First-principles data

orthorhombic AgF7Sr3 (Cmcm, no. 63)
functional: DFT-r2SCAN
electron mass (along c): 0.67 m_e
electron mass (along b): 0.68 m_e
electron mass (along a): 0.75 m_e

Eu3GaO6 (Cmc21)
functional: DFT-HSE06
calculated band gap: 3.21 eV

rhombohedral AgSe3Sn2Te (R-3m, no. 166)
functional: r2SCAN+rVV10
states at Fermi level with spin-orbit coupling: 0.43 per eV per atom

C7H4O2SZn (C2/c)
functional: r2SCAN+rVV10
elastic constant (C46): -1.2 GPa

Rb4RhO4 (I4/m)
functional: DFT-r2SCAN
hole mass (along c): 44 m_e

AsP2O7 (P1)
functional: DFT-r2SCAN
electron mass (at 10° from b): 3.4 m_e
electron mass (at 25° from [10−1]): 4.8 m_e
electron mass (at 17° from [101]): 7.0 m_e

Ra3ThS7 (Imm2)
functional: r2SCAN+rVV10
mean Bader basin volume (Ra): 30.4 Å³
mean Bader basin volume (Th): 20.2 Å³
mean Bader basin volume (S): 30.4 Å³

ScNbCo2Sb2 (Pmn21)
functional: DFT-HSE06
calculated band gap: 1.20 eV

KMnGeF5 (C2/c)
functional: r2SCAN+U
calculated least direct gap: 3.85 eV

orthorhombic F7RhZn (Imma, no. 74)
functional: DFT-r2SCAN
magnetic moment: 0.00 μB per atom

hexagonal GaInO5Zn2 (P63/mmc, no. 194)
functional: DFT-r2SCAN
field gradient Vzz (Zn): -0.68 ×10²¹ V/m²
field gradient's asymmetry (Zn): 0.00
quadrupole coupling size (Zn): 2.01 MHz
highest NQR line (Zn): 0.602 MHz
field gradient Vzz (In): 7.33 ×10²¹ V/m²
field gradient's asymmetry (In): 0.00

Ba2Pt2Ag (Immm)
functional: DFT-r2SCAN
interband ε2 (3 eV): 9.2
interband ε2 (5 eV): 6.0

monoclinic BaMgSe4Si (P21/m, no. 11)
functional: r2SCAN+rVV10
volume: 26.6 Å³ per atom

SrLa2Pd4Ge4 (Immm)
functional: DFT-r2SCAN
resistivity times mean free path along worst axis: 27.4 ×10⁻¹⁶ Ω m²

tetragonal Pd4Sb4Ti2Zr (I-42m, no. 121)
functional: DFT-r2SCAN
electron mass (in the ab plane): 2.9 m_e
electron mass (along c): 0.84 m_e

orthorhombic CdCrO4 (Cmcm, no. 63)
functional: DFT-r2SCAN
electron effective mass: 2.60 electron masses

orthorhombic Mn5Rh6Sn (Immm, no. 71)
functional: DFT-r2SCAN
plasma frequency: 3.10 eV
rms Fermi velocity: 3.61 ×10⁵ m/s
resistivity times mean free path: 20.4 ×10⁻¹⁶ Ω m²
lowest plasma frequency: 1.80 eV
highest plasma frequency: 3.85 eV
resistivity times mean free path along best axis: 14.8 ×10⁻¹⁶ Ω m²

tetragonal BaGaGeMg2 (I4mm, no. 107)
functional: DFT-r2SCAN
volume: 25.2 Å³ per atom

hexagonal AlAuC2Ti4 (P-6m2, no. 187)
functional: DFT-r2SCAN
mean Bader charge (Ti): 1.51 e
mean Bader charge (Au): -1.10 e
mean Bader charge (Al): -0.83 e
mean Bader charge (C): -2.06 e

monoclinic Mg11PdSr (C2/m, no. 12)
functional: DFT-r2SCAN
volume: 23.3 Å³ per atom

MgS (Pmmn)
functional: DFT-r2SCAN
electron density of states mass: 0.31 m_e
effective density of conduction states at 300 K: 4.3e+18 per cm³
distance to the next conduction band: 0.45 eV
hole mass: 2.1 m_e
hole density of states mass: 5.2 m_e
effective density of valence states at 300 K: 3e+20 per cm³

CsBiN (C2/m)
functional: r2SCAN+rVV10
states at Fermi level with spin-orbit coupling: 0.34 per eV per atom

C6H9ClCuN2O4 (P-1)
functional: r2SCAN+rVV10
bulk over shear modulus: 2.04
longitudinal sound speed: 4.20 km/s
transverse sound speed: 2.29 km/s
mean sound speed: 2.55 km/s
Debye temperature: 361 K
minimum lattice thermal conductivity: 1.1 W/(m K)

ZnRh2O4 (Fd-3m)
functional: DFT-HSE06
calculated least direct gap: 2.90 eV
calculated band gap with spin-orbit coupling: 2.91 eV
experimental value: band gap = 2.2 eV (spinel, approximate value), band gap = 2.1 eV (normal spinel, approximate value, ligand-field gap)